formula  symmetry  system  theory  remark  ²⁷Al isotropic hyperfine coupling constant [MHz]  ²⁷Al anisotropic hyperfine constant b (A∥ = a + 2b) [MHz]
AlN  -  Y-on-Al substitution neighboring a Ge-on-Al substitution, charge 0, spin 1/2, about C1 symmetry, nucleus: Al with 4 N at 1.87 to 1.90 Å, 3.17 Å from the atom with the most spin  PBEsol on HSE06 geometries  this charge is never the stable one; the isotropic part lacks core polarization  25.6  1.54
alpha-Al2O3  R-3c  Hf on Al's site next to Zr on Al's site, charge +1, spin 1/2, about C3 symmetry, nucleus: Al with 6 O at 1.81 to 1.99 Å, 2.93 Å from the atom with the most spin, mean of 3 alike  r2SCAN on HSE06 geometries  the isotropic part lacks core polarization  3.50  0.41